Simulation summary

[r²SCAN+U] rhombohedral Ba2NiTe3O12 in R-3m, #166: 5p-projected electron count per Ba site in the occupied bands = 6.0, barium 5p band centre (filled states only, valence band top at zero) = -12.11 eV, 3d-projected electron count per Ni site in the occupied bands = 8.2, nickel 3d band centre (filled states only, valence band top at zero) = -2.00 eV, 5s-projected electron count per Te site in the occupied bands = 0.7, tellurium 5s band centre (filled states only, valence band top at zero) = -10.15 eV
[r2SCAN] monoclinic Mg-Cu-Al compound Mg3Cu4Al2 in C2/m, #12: 3d-projected electron count per Cu site in the occupied bands = 9.8, DOS-weighted average of E − EF over occupied Cu 3d states = -3.56 eV, 3p-projected electron count per Al site in the occupied bands = 3.2, DOS-weighted average of E − EF over occupied Al 3p states = -3.08 eV
[r²SCAN+rVV10] C8H16LiNO in P-1: 1s-projected electron count per H site in the occupied bands = 0.6, hydrogen 1s band centre (filled states only, valence band top at zero) = -6.59 eV
[r²SCAN+U] monoclinic calcium manganese vanadium oxide Ca2MnVO6 in P21/m, #11: 3d-projected electron count per Mn site in the occupied bands = 4.9, manganese 3d band centre (filled states only, valence band top at zero) = -3.71 eV, 3d-projected electron count per V site in the occupied bands = 2.8, vanadium 3d band centre (filled states only, valence band top at zero) = -4.55 eV, 2p-projected electron count per O site in the occupied bands = 5.1, oxygen 2p band centre (filled states only, valence band top at zero) = -3.16 eV
[r2SCAN] tetragonal Ru2Si3 in P-4c2: 4d-projected electron count per Ru site in the occupied bands = 7.6, ruthenium 4d band centre (filled states only, valence band top at zero) = -3.19 eV, 3p-projected electron count per Si site in the occupied bands = 2.5, silicon 3p band centre (filled states only, valence band top at zero) = -4.35 eV
[r2SCAN] BaScNi4P4 in P4/mmm: 3p-projected electron count per P site in the occupied bands = 4.0, DOS-weighted average of E − EF over occupied P 3p states = -4.63 eV
[r2SCAN] monoclinic titanium nickel palladium arsenide Ti3Ni3PdAs4 in Pm, #6: 4s-projected electron count per As site in the occupied bands = 1.6, DOS-weighted average of E − EF over occupied As 4s states = -12.26 eV, 4p-projected electron count per As site in the occupied bands = 3.9, DOS-weighted average of E − EF over occupied As 4p states = -4.43 eV
[r²SCAN+rVV10] orthorhombic Ba4PHS2 in Imma, #74: 5p-projected electron count per Ba site in the occupied bands = 6.0, barium 5p band centre (filled states only, valence band top at zero) = -13.19 eV, 3p-projected electron count per P site in the occupied bands = 5.0, phosphorus 3p band centre (filled states only, valence band top at zero) = -0.59 eV, 1s-projected electron count per H site in the occupied bands = 1.6, hydrogen 1s band centre (filled states only, valence band top at zero) = -2.90 eV
[r2SCAN] cubic Ti-Rh-Cu-Ga compound TiRhCuGa in F-43m, #216: 3d-projected electron count per Ti site in the occupied bands = 2.8, DOS-weighted average of E − EF over occupied Ti 3d states = -2.28 eV, 4d-projected electron count per Rh site in the occupied bands = 8.4, DOS-weighted average of E − EF over occupied Rh 4d states = -3.04 eV, 3d-projected electron count per Cu site in the occupied bands = 9.7, DOS-weighted average of E − EF over occupied Cu 3d states = -3.54 eV
[r2SCAN] BaSrF2 in R-3m: 5p-projected electron count per Ba site in the occupied bands = 6.0, DOS-weighted average of E − EF over occupied Ba 5p states = -14.74 eV, 2p-projected electron count per F site in the occupied bands = 5.7, DOS-weighted average of E − EF over occupied F 2p states = -7.20 eV
[r2SCAN] tetragonal La-Au-Al compound LaAu2Al2 in I4/mmm, #139: 3p-projected electron count per Al site in the occupied bands = 2.3, DOS-weighted average of E − EF over occupied Al 3p states = -3.27 eV
[r²SCAN+U] MgFeO3 in Pnma: 3d-projected electron count per Fe site in the occupied bands = 5.6, DOS-weighted average of E − EF over occupied Fe 3d states = -6.26 eV, 2p-projected electron count per O site in the occupied bands = 5.1, DOS-weighted average of E − EF over occupied O 2p states = -3.19 eV
[r²SCAN+rVV10] trigonal barium silver selenide BaAg2Se2 in P-3m1, #164: 4d-projected electron count per Ag site in the occupied bands = 9.9, silver 4d band centre (filled states only, valence band top at zero) = -3.49 eV, 5p-projected electron count per Ba site in the occupied bands = 6.0, barium 5p band centre (filled states only, valence band top at zero) = -12.74 eV, 4p-projected electron count per Se site in the occupied bands = 5.2, selenium 4p band centre (filled states only, valence band top at zero) = -2.46 eV
[r2SCAN] trigonal strontium magnesium zinc germanide SrMgZn2Ge2 in P-3m1, #164: 3d-projected electron count per Zn site in the occupied bands = 10, DOS-weighted average of E − EF over occupied Zn 3d states = -8.08 eV, 4s-projected electron count per Ge site in the occupied bands = 1.7, DOS-weighted average of E − EF over occupied Ge 4s states = -8.92 eV, 4p-projected electron count per Ge site in the occupied bands = 4.2, DOS-weighted average of E − EF over occupied Ge 4p states = -2.83 eV
[r2SCAN] cubic La-Y-Pt-Ag compound LaYPtAg in F-43m, #216: 5d-projected electron count per Pt site in the occupied bands = 9.0, DOS-weighted average of E − EF over occupied Pt 5d states = -3.32 eV, 4d-projected electron count per Ag site in the occupied bands = 9.7, DOS-weighted average of E − EF over occupied Ag 4d states = -5.44 eV
[r2SCAN] tetragonal La-Sc-Ag compound LaScAg in P4/nmm, #129: 4d-projected electron count per Ag site in the occupied bands = 9.7, DOS-weighted average of E − EF over occupied Ag 4d states = -5.36 eV